Computed values

Crystal & Symmetry & Case & Functional & Result & expt. \\
\hline
Nb3B4 & #71 & - & HISS & calculated VBM–CBM gap 0.0 eV & band gap = 0 eV (metallic, no gap) \\
Ti3Mo2Zn & #123 & - & GGA-PBEsol & minimum optical phonon frequency ω_min at the Γ point (imaginary modes negative) 79.58 cm-1; basal-plane resistivity due to electron-phonon scattering at room temperature 28.56 μΩ·cm; phonon-limited resistivity along the c axis at room temperature 51.27 μΩ·cm; electron-phonon mass enhancement parameter λ 0.904; electronic MFP λe (T = 300 K) 2.490 nm & - \\
Ag3Cu & #221 & - & r²SCAN & minimum optical phonon frequency ω_min at the Γ point (imaginary modes negative) 108.3 cm-1 & - \\
LaIn2BiTe4 & P2/m & +3.6% biaxial strain in the (001) plane & LDA & E(ε) − E(0) 11.30 meV atom⁻¹; average in-plane stress (tensile positive) 1.490 GPa & - \\